First-principles data

According to r²SCAN's bands fitted to HSE06's (with spin-orbit coupling), TlLaF4 (Pnma, #62) (temperature: 900, bands: hse06, carriers: electrons, doping: 19) has a HSE06 band gap of the underlying bands, including spin–orbit coupling of 4.73 eV. At the DFT-HSE06 level, LuBiO3 (R3c, #161) shows a computed Eg^dir of 4.64 eV, a computed band gap in the presence of spin-orbit coupling of 4.08 eV, a crystallographic density Dx of 9.11 g/cm3 and an energy above the convex hull of competing phases of 45 meV/atom. According to Meep, on r²SCAN, MgAg3Sn (Cmcm, #63) has a contrast for dense lines and spaces on the mask of 94.8 % and a best focus (BF) difference between two pitches on the photomask of 15.6 nm. At the DFT-r2SCAN level, Sr3CuNb2O9 (C2/m, #12) shows a magnetic moment per atom of 0.00 Bohr magnetons per atom.